First-principles data

Q: What does HSE06 give for Mg2ZnN2 in I4/mmm?
A: The formation energy from the elements is -0.46 eV per atom.

Q: What does LDA+SOC give for matlockite-type PbFI (remark: doubtful: it includes the strain energy of another functional's geometry)?
A: The formation energy from the elements is -1.69 eV per atom.

Q: What does r2SCAN+D3(BJ) give for Rb2CdZrO4 in I-4?
A: The formation energy from the elements is -2.27 eV per atom.

Q: What does SOGGA give for rhombohedral Zn4Hg3Se7 in R3 (remark: doubtful: it includes the strain energy of another functional's geometry)?
A: The formation energy from the elements is -0.41 eV per atom.